| compound | symmetry | case | functional | remark | result |
|---|---|---|---|---|---|
| CdZnFe2Ti8 | No. 139 | - | r²SCAN | - | near-Fermi-level density of states (DOS, window half-width ≈ 0.4 eV) 0.704 states/eV per atom |
| TaGa2Al | I-4m2 | - | PBEsol+SOC | - | near-Fermi-level density of states (DOS, window half-width ≈ 0.2 eV) 0.148 states/eV per atom |
| Al4Ru5W | No. 123 | - | TPSS | - | calculated energy band gap 0.00 eV |
| TaLi2CsS4 | No. 121 | - | GGA-PBEsol | - | volume 25.3 A^3/atom |
| CaMgZn2Al | I-4m2 | +0.75% biaxial strain in the (001) plane | r2SCAN+D3(BJ)-ATM | - | near-Fermi-level density of states (DOS, window half-width ≈ 0.2 eV) 0.456 states/eV per atom; E_strain 0.602 meV atom⁻¹; average in-plane stress (tensile positive) 0.586 GPa |
| LuYLa2O6 | No. 187 | - | GGA-PBEsol | - | static dielectric constant ε0 14.6 |
| Co3FeCa2Si2P2 | No. 5 | - | r²SCAN | - | shortest bond length from Fe to its first coordination sphere 2.187 angstrom; first-shell Fe bond distance (max.) 2.234 angstrom |
| NbW | Pmm2 | - | PET-OMAD-S (machine-learned potential) | - | volume 16.9 A^3/atom |
| Ni5Co4 | No. 139 | - | GGA-PBEsol | without LO-TO splitting | highest phonon wavenumber at q = 0 (without LO–TO splitting) 289 1/cm |
| Hg2AtBr3 | No. 8 | - | r2SCAN+D3(BJ) | - | CBM effective mass 0.35 m₀ |
| CuMn2InS4 | I-42m | - | PBEsol+DMFT | - | maximum dynamically screened moment of a d shell in the paramagnetic state 4.778 Bohr magnetons; instantaneous d-shell moment (maximum over sites) 4.801 Bohr magnetons |
| TiS | No. 194 | -1.6% biaxial strain in the (10-10) plane | LDA | - | average Fermi velocity 2.914 10⁵ m/s; E_strain 6.832 meV atom⁻¹; average in-plane stress (tensile positive) -5.125 GPa |